With PBEsol, we obtain for CaMgSnPBr3 [Pmmm] an E_f of -1.14 eV/atom.
With SevenNet-l3i5 (machine-learned potential), we obtain for Ga5Sb4Bi [R3m] an E_f of -0.09 eV/atom.
With PBEsol+D3, we obtain for SnCN2H5IBr2 [Pm] an E_f of -0.70 eV/atom.
With PBEsol, we obtain for Bi2MnAlO6 [R3] an E_f of -1.77 eV/atom.
With PET-OMAD-S+D3(BJ) (machine-learned potential), we obtain for InGa3As4 [P3m1] an E_f of -0.21 eV/atom.
Calculations on Pb2SnGeCl8 [Pm] with PET-OMat-S (machine-learned potential) yield an E_f of -1.20 eV/atom.
Calculations on TaNbRu2 [P4/mmm] with PBE (remark: doubtful: it includes the strain energy of another functional's geometry) yield an E_f of -0.26 eV/atom.
Calculations on cristobalite-type germania [P41212] with revPBE (remark: doubtful: it includes the strain energy of another functional's geometry) yield an E_f of -1.45 eV/atom. Experiment gives GeO2 (phase not stated) a formation enthalpy of -580 kJ/mol (298 K).